DFT results

formula; theory; remark; result
orthorhombic Ca2Ge (100)/anti-Ruddlesden–Popper Ca4Bi2O (001) interface; r2SCAN+rVV10; -; "work of separation per unit area 1.05 J/m^2; minimum atom–atom distance between film and substrate 2.99 Å; interface dipole Δ -1.49 eV"
monoclinic YTaO4 (001)/cubic CdF2 (110) interface; r2SCAN+rVV10; -; "work of separation per unit area 1.41 J/m^2; minimum atom–atom distance between film and substrate 2.11 Å; interface dipole Δ 1.63 eV"
Sc (0001) on VB (111); r2SCAN+rVV10; -; "interface separation energy 3.83 J/m^2; work of adhesion (capped at twice the metal surface energy) 3.00 J/m^2; contact angle θ 0 °; interfacial distance 1.87 Å"
CsCl-type TbZn (110)/X1-La2SiO5 (100) interface; r2SCAN+rVV10; this method failed a lab check: work of separation; work of separation per unit area 1.29 J/m^2